DFT results

compound & system & theory & Wiberg index for the vanadium–fluorine bond & bond order between vanadium and coordinated OH⁻ from Wiberg analysis & smallest V–O(water) Wiberg bond index (WBI) & V–H₂O Wiberg bond order (highest value) \\
\hline
aqueous-phase [VF$_{2}$(OH)(H$_{2}$O)$_{3}$]+ & octahedral, doublet & ωB97M-V/SMD//B3LYP-D4 with no outer waters & 0.72 & 1.21 & 0.28 & 0.38 \\